First-principles data

Formula	Symmetry	Method	Volume per atom [A^3/atom]
CuCsH2	C2/c	r2SCAN meta-GGA	19